First-principles data

Task: estimate the WC result for Al2TaNbO8 [Cm] ((001)-plane biaxial strain: +1.5%).
Answer: calculated energy band gap 3.51 eV